Relaxed structures from a DFT study of a free-standing (100) film of 8 cation layers cut from polar orthorhombic (Pmn21) HfO2; indexed on a 3.4 × 5.1 × 3.8 Å cell, with 2 H2O taken up on each face per 39 Å² cell

They can include metastable forms, forms that only their symmetry keeps from distorting, and reference structures, such as a clean host or a free molecule. Many lattices were held, and may come from another functional. Learned potentials proposed many of the starting structures, and made any amorphous part.

A film (8 H, 16 Hf and 36 O atoms), relaxed in r2SCAN+rVV10:
60
Lattice="5.1313 0 0 0 7.5745 0 0 0 31" pbc="T T F"
H 1.483 3.136 6.979
H 1.302 6.443 7.286
O 1.474 3.839 7.628
O 1.032 7.251 7.733
H 4.381 1.464 8.631
H 4.538 5.295 8.631
O 4.927 1.509 9.422
O 4.78 4.95 9.498
Hf 1.46 0.115 9.61
O 2.386 1.951 9.635
Hf 1.483 3.857 9.6
O 2.291 5.753 9.714
Hf 3.817 2.007 11.223
Hf 3.772 5.789 11.227
O 0.305 7.141 11.189
O 2.873 0.089 11.296
O 0.379 3.266 11.268
O 2.89 3.848 11.314
O 4.814 5.214 12.935
O 2.306 5.77 12.929
Hf 1.349 0.108 12.959
O 4.795 1.384 12.966
O 2.301 1.969 12.963
Hf 1.362 3.894 12.968
Hf 3.788 2.003 14.647
O 2.849 3.878 14.648
Hf 3.8 5.789 14.642
O 2.851 0.08 14.656
O 0.352 3.302 14.659
O 0.37 7.066 14.664
Hf 1.364 0.106 16.368
O 4.796 1.401 16.351
O 2.298 1.986 16.359
Hf 1.351 3.899 16.37
O 4.782 5.18 16.351
O 2.301 5.76 16.364
Hf 3.791 1.999 18.045
O 2.848 0.078 18.053
O 0.337 3.318 18.072
O 2.843 3.874 18.083
Hf 3.8 5.789 18.055
O 0.354 7.067 18.052
O 4.774 1.379 19.748
O 2.261 1.959 19.699
O 2.274 5.77 19.716
Hf 1.336 0.117 19.789
Hf 1.376 3.897 19.784
O 4.838 5.237 19.82
O 2.853 3.862 21.303
O 2.771 0.061 21.374
Hf 3.665 1.971 21.412
Hf 3.687 5.796 21.403
O 0.367 3.064 21.518
O 0.233 7.169 21.584
H 0.623 3.396 22.387
H 0.77 7.136 22.382
O 4.093 5.375 23.288
O 3.681 1.934 23.383
H 3.828 4.569 23.742
H 3.656 1.221 24.021

A film (8 H, 16 Hf and 36 O atoms), relaxed in r2SCAN+rVV10:
60
Lattice="5.1313 0 0 0 7.5745 0 0 0 31" pbc="T T F"
H 1.299 0.541 6.994
H 1.29 4.32 6.992
O 1.388 3.606 7.627
O 1.394 7.399 7.626
H 4.393 1.48 8.595
H 4.39 5.266 8.597
O 4.809 1.278 9.44
O 4.81 5.07 9.44
Hf 1.468 0.096 9.585
Hf 1.468 3.883 9.585
O 2.306 1.956 9.673
O 2.306 5.743 9.673
Hf 3.778 1.994 11.217
O 0.325 3.297 11.209
Hf 3.778 5.783 11.216
O 0.325 7.086 11.21
O 2.867 0.067 11.292
O 2.867 3.854 11.292
Hf 1.336 0.093 12.944
O 4.788 1.396 12.939
O 2.286 1.963 12.928
Hf 1.337 3.881 12.943
O 4.788 5.183 12.936
O 2.287 5.752 12.928
O 2.833 0.075 14.638
Hf 3.776 1.993 14.631
O 0.343 3.282 14.644
O 2.83 3.861 14.632
Hf 3.775 5.777 14.63
O 0.343 7.063 14.646
Hf 1.345 0.097 16.35
O 4.779 1.393 16.337
O 2.282 1.973 16.346
O 4.764 5.166 16.334
O 2.283 5.749 16.345
Hf 1.334 3.886 16.353
O 2.831 0.066 18.036
Hf 3.774 1.988 18.031
Hf 3.784 5.778 18.039
O 0.337 7.056 18.034
O 0.321 3.306 18.058
O 2.827 3.864 18.067
O 4.758 1.367 19.734
O 2.245 1.948 19.685
O 2.258 5.759 19.701
Hf 1.321 0.105 19.772
Hf 1.36 3.885 19.768
O 4.822 5.227 19.804
O 2.838 3.851 21.289
O 2.755 0.049 21.358
Hf 3.65 1.96 21.398
Hf 3.673 5.785 21.388
O 0.351 3.054 21.502
O 0.219 7.157 21.569
H 0.61 3.384 22.37
H 0.757 7.122 22.366
O 4.083 5.364 23.272
O 3.665 1.924 23.37
H 3.812 4.561 23.728
H 3.643 1.211 24.008

A film (8 H, 16 Hf and 36 O atoms), relaxed in r2SCAN+rVV10:
60
Lattice="5.1313 0 0 0 7.5745 0 0 0 30.8" pbc="T T F"
H 1.473 6.884 7.021
H 1.292 2.645 7.312
O 1.449 0.019 7.663
O 1.026 3.453 7.762
H 4.512 1.478 8.662
H 4.365 5.229 8.665
O 4.762 1.141 9.53
O 4.909 5.27 9.458
Hf 1.465 0.049 9.635
Hf 1.445 3.881 9.644
O 2.273 1.945 9.746
O 2.369 5.716 9.669
O 0.289 3.329 11.225
O 2.869 0.037 11.346
Hf 3.754 1.978 11.263
O 2.859 3.856 11.332
Hf 3.801 5.775 11.254
O 0.361 7.035 11.301
Hf 1.338 0.095 13.004
O 4.785 1.391 12.964
O 2.296 1.956 12.959
Hf 1.337 3.866 12.99
O 4.786 5.161 13.004
O 2.274 5.738 13.002
O 2.839 0.072 14.687
Hf 3.804 1.98 14.7
O 0.374 3.205 14.668
O 2.823 3.834 14.694
Hf 3.754 5.771 14.661
O 0.311 7.132 14.722
O 4.78 5.103 16.274
Hf 1.366 0.067 16.4
O 2.287 1.917 16.391
Hf 1.322 3.867 16.416
O 2.334 5.732 16.413
O 4.836 1.516 16.487
O 2.703 3.741 18.019
O 0.371 6.909 17.98
Hf 3.717 1.966 18.112
Hf 3.886 5.61 18.094
O 2.826 0.04 18.214
O 0.096 3.714 18.248
O 5.024 1.354 19.567
O 2.461 5.449 19.713
Hf 1.361 7.419 19.837
Hf 1.223 3.789 19.943
O 2.403 2.026 19.999
O 5.118 5.769 20.075
O 4.679 3.507 21.159
O 2.96 7.32 21.29
Hf 3.92 1.573 21.392
Hf 3.742 5.426 21.52
O 0.481 0.447 21.805
O 2.089 4.242 21.924
H 0.468 7.372 22.532
H 2.234 3.509 22.57
O 3.139 2.124 23.17
O 4.643 5.864 23.24
H 2.651 1.527 23.74
H 0.027 5.261 23.779
